First-principles data

Within PBE, As_Si (site 1 of 5) in Si₅C [C2/m] (substituted fraction x = 1/20) is found to have a lattice constant c of 6.422 Å and a mean distance from the doped site to its 4 nearest neighbours of 2.390 Å.
Mo substituting for W in NbWSe4 [P-3m1] (1 in 6) was studied in PBE+D3(BJ) (remark: doubtful), where its lattice constant c equals 25.34 Å.
Within PBE+D3(BJ), GaBNP [P6̄m2] (remark: doubtful) is found to have a lattice constant c of 6.720 Å.
Au₂Cs₂I₃Cl₃ [Fmm2] was studied in PBE (remark: doubtful), where its lattice constant c equals 11.33 Å and its mean distance from Au to its 2 nearest neighbours equals 2.466 Å.
Within r2SCAN, Ta₂O₅ (ditantalum pentoxide) [Pbam] is found to have a lattice constant c of 3.569 Å.
MoWO₆ [P4mm] was studied in PBE (remark: doubtful), where its lattice constant c equals 4.099 Å.
Br_O (next to 2 Ta and 1 W) in WTaO₄ [Cmmm] (x_Br = 25%) was studied in r2SCAN, where its lattice constant c equals 2.873 Å and its change in volume per atom equals 21.77 %.
Within rev-vdW-DF2, Sb_Te (site 1 of 3) in MoWSTe₃ [P3̄m1] (substituted fraction x = 1/18) (remark: doubtful) is found to have a lattice constant c of 27.36 Å.